First-principles data

Task: estimate the SevenNet-0 (machine-learned potential) result for Rh3CuAl4 (space group P4/mmm).
Answer: bulk modulus 168 GPa

Task: estimate the r²SCAN result for cubic Co7Sn (space group Fm-3m).
Answer: formation energy 0.12 eV/atom

Task: estimate the MACE-MPA-0 (machine-learned potential) result for tetragonal Cr2Ir3Zn (space group P4/mmm).
Answer: bulk modulus 253 GPa

Task: estimate the GGA-PBEsol result for monoclinic Sc4AsSb2Bi (space group P2/m) (under 1 GPa).
Answer: volume 23.4 Å³/atom

Q: What does SCAN+rVV10 give for tetragonal BeCd3Te4 (space group I-42m) (+2.25% [100]/[001] shear strain)?
A: The calculated band gap is 1.38 eV.

Task: estimate the r²SCAN result for LaMnSiN (space group P4/nmm) (spins alternating (001) planes).
Answer: density of states within about 0.4 eV of the Fermi level 0.530 states/eV per atom, largest spin moment on one atom 2.440 μB and energy relative to the ferromagnetic start -7.85 meV per Mn atom

Task: estimate the GGA-PBEsol result for tetragonal RbAg2PS4 (space group I-42m).
Answer: electron effective mass 0.23 m_e

Task: estimate the vdW-DF-C09 result for cubic LiHfRhGe (space group F-43m).
Answer: volume 14.8 Å³/atom